| Formula | Symmetry | Case | Functional | Remark | Result |
|---|---|---|---|---|---|
| Sc-doped wurtzite GaN with Sc on 16.7% of cation sites | - | (0001) film at +2% biaxial strain, one quasi-random Ga40Sc8N48 cell, uniform polarization reversal through the layered hexagonal structure | HSE06 on r2SCAN+rVV10 geometries | not checked against measurements | polarisation switching barrier 355.8 meV per formula unit |
| reaction Ru(Me-amd)2(CO)2(g) + 2 N2H4(g) → Ru(s) + 8 HCN(g) + 2 CO(g) + 9 H2(g) | - | Me-amd: N,N'-dimethylacetamidinate | r2SCAN+rVV10//rev-vdW-DF2 | this method missed its lab check, putting depositions too far uphill | ΔE_elec of reaction 15.80 eV; free energy of reaction, ΔG_r, at 200 °C and a partial pressure of 1 bar for each gas 2.57 eV; free energy of reaction, ΔG_r, at 300 °C and a partial pressure of 1 bar for each gas 0.36 eV; free energy of reaction, ΔG_r, at 400 °C and a partial pressure of 1 bar for each gas -1.86 eV |
| α-gallium oxide | R-3c, no. 167 | Ti-for-Ga substitution (Ti_Ga), charge +1, no free-carrier scattering, 1e20 defects/cm³ | r2SCAN + T-matrix and Boltzmann transport | this method missed its lab check on dopants that give free carriers; the defect's scattering is probably a little low | in-plane (⊥ c) lattice thermal conductivity at 300 K 15.5 W/m·K; phonon thermal conductivity parallel to the c-axis at T = 300 K 16.4 W/m·K |
| bare surface of amorphous InGaZnO₄ | - | reaction AlMe3 → AlMe2* + Me* (dissociative adsorption), 1.16 nm² cell | r2SCAN+rVV10 | one patch of a glass that a learned potential made; charges from the smooth valence density | total Bader charge of the atoms that came from the gas (with the products adsorbed) 0.52 e |
| zinc-blende AlAs | F-43m | vacancy of As next to interstitial H, charge -2, Cs symmetry, atom: the defect's H, with 2 Al as neighbours | r²SCAN | - | highest local vibrational mode (LVM) frequency with only this atom allowed to move 1842 1/cm; Einstein wavenumber along the intermediate principal axis (all other atoms fixed) 442 1/cm; single-atom vibrational frequency in the softest direction with all other atoms frozen 410 1/cm |
| beta-Si3N4 | P63/m | C on N's site, 2c (on the threefold axis) N site, neutral, 1 unpaired electron | r²SCAN | - | C off-site displacement Δr 0.00 Å |
| aqueous ligand exchange [CoF(H₂O)₅]²⁺ + F⁻ → [CoF₂(H₂O)₄]⁺ + H₂O | - | - | PBE0-D3(BJ)/SMD//B3LYP-D4 with no outer waters | the same calculation in ωB97M-V/SMD missed its lab check; the method's mean absolute error on like measurements is 8.8 log units | log10 of the complex formation constant at 25 °C 19.0 |
| H_i defect in amorphous In-Ga-Zn oxide, cation ratio In:Ga:Zn = 4:1:1 | - | 174-atom sample no. 3 | r²SCAN | a learned potential made the glass; not checked against measurements; the RPA puts such levels lower in energy | (+1/-1) CTL below the CBM (minimum-energy site for each charge, hydridic H only at -1) -1.08 eV; energy separation E_C − E_T for the +1/-1 transition between the lowest-energy sites of the two charge states -1.08 eV |
| molybdenum | Im-3m, no. 229 | substitutional Ga on the Mo site at the 1/2⟨111⟩ edge dislocation, Burgers vector 1/2⟨111⟩, line along ⟨112⟩, glide plane (110), one defect per 7.7 Å of line | GGA-PBEsol | the same calculation in r2SCAN missed its lab check in other metals | defect–dislocation interaction energy, with attraction counted as positive 0.71 eV |
| graphite(0001) | - | one impact of a neutral 36 eV Ar atom, incident along the normal, aimed at a point 0.1 Å from the highest C atom, on a line that passes 0.10 Å from C at the top and 1.36 Å from C at the top, slab at 0 K, at the moment of the greatest force on the projectile | r2SCAN molecular dynamics | one trajectory, not a mean | net force on the projectile 34.5 eV/Å; distance between the projectile and the nearest C atom 1.37 Å; projectile depth coordinate measured from the host's highest atom (positive into the solid) -0.99 Å; projectile kinetic energy E_k 10.11 eV |
| bare monoclinic WO3(001) | - | ordered monolayer of the phosphonic acid C11H25O3P (R-PO(OH)2 → RPO3H* + H*, R = undecyl, H* on a surface anion), 1.84 molecules per nm², 1 per cell | rev-vdW-DF2 | not checked against measurements; protons moved, so the layer isn't quite the equation's product | reaction energy per molecule relative to the uncoated surface and gas-phase molecules (negative = favorable) -2.74 eV; ΔE_rxn per unit area (vs uncoated surface + gas, negative if exothermic) -5.0 eV/nm² |
| a-InGaZnO (In:Ga:Zn = 4:2:3) | - | O atom (bonded to 3 In and 1 Zn at 2.00 to 2.26 Å), defect-free, quenched sample 4 | r²SCAN | such values missed their lab check; a learned potential made the glass | ¹⁷O NMR quadrupolar coupling parameter C_Q -3.40 MHz; electric field gradient asymmetry parameter 0.46 |